First-principles data

Compound & Space group & System & Functional & Remark & Computed band gap [eV] & experiment \\
\hline
SrAu2S4 & I41/a & - & HSE06@PBE & - & 1.71 & - \\
cubic Hf1 O6 Sn1 Sr2 & Fm-3m, cubic & under 4 GPa & PBE0@PBE & - & 6.49 & - \\
trigonal ordered WS0.75Se1.25 & P3m1, trigonal & +1% (0001) biaxial strain & HSE06@PBE & - & 0.95 & - \\
monoclinic ordered InTe0.5Se0.5 & Cm, monoclinic & sheared by +2.25% between the [001] and [010] axes & LDA & doubtful: the gap is so narrow that the bands may be crossed or inverted & 0.11 & - \\
triclinic silver orthovanadate & P-1, triclinic & +2% (001) biaxial strain & HSE06 & - & 2.10 & - \\
SnPb2Si3Ge6 & P31m & -2.4% biaxial strain in the (0001) plane, other dimensions held & HSE03 & - & 0.00 & - \\
KSn2Cl5 & I4/mcm & - & r2SCAN & - & 3.25 & - \\
rhombohedral In1 N4 Sc1 Y2 & R3m, rhombohedral & - & HSE03 & - & 1.62 & - \\
tetragonal B2 Be3 O6 & P42/mnm, tetragonal & - & HSE06@PBE & - & 9.58 & - \\
orthorhombic ordered NiSi0.25Ge0.75 & Pmn21, orthorhombic & +2% [001] uniaxial strain & PBEsol & - & 0.00 & - \\
orthorhombic titanium monosilicide & Cmmm, orthorhombic & sheared by +2.25% between the [010] and [001] axes & PW91 & - & 0.00 & unstrained TiSi (Pnma): band gap = 0 eV (metallic, no gap) \\
monoclinic P4 Pd1 Zn1 & Pc, monoclinic & under uniaxial strain of -3% in the [001] direction, other dimensions fixed & HSE06@PBE & - & 0.91 & - \\
marcasite-type ruthenium diphosphide & - & - & GW (G₀W₀@PBE) & doubtful: the step to a band edge, which was taken from another method's bands, may not hold here & 0.63 & optical gap = 0.8 eV (single crystal, 298 K, contains 0.85 wt% Sn from flux, optical absorption edge) \\
monoclinic Be2 Mg1 O5 Zn2 & Cm, monoclinic & +3% (001) biaxial strain & GLLB-SC & - & 4.59 & - \\
Ga6AlN7 & C2/m & +1% biaxial strain in the (100) plane, other dimensions held & r2SCAN & - & 1.40 & - \\
monoclinic Ba4 Ga1 O8 Ta1 & C2/m, monoclinic & +2.4% [100] uniaxial strain & PBEsol & - & 3.21 & - \\
hexagonal C11 Sn1 & P-6m2, hexagonal & - & GFN1-xTB (tight binding) & - & 0.00 & - \\
tetragonal O2 Sn1 Zn1 & P4mm, tetragonal & - & RPBE & - & 0.80 & - \\
tetragonal Co2 Nb1 Ni1 & P4/mmm, tetragonal & - & PBEsol & - & 0.00 & - \\
tetragonal O8 Si1 Ti1 Zr2 & I-4m2, tetragonal & -2% (001) biaxial strain & r2SCAN & - & 3.95 & - \\
trigonal As1 Ga1 In2 P2 & P3m1, trigonal & - & HSE06+D3(BJ) & - & 1.25 & - \\
RbYV2O6 & P4/mmm & - & r2SCAN & - & 0.00 & - \\
trigonal ordered ZnCl1.5Br0.5 & P3m1, trigonal & - & GW (G₀W₀@PBE) & - & 4.93 & - \\
cubic C1 Hg3 Sc1 & Pm-3m, cubic & - & PBEsol & - & 0.00 & - \\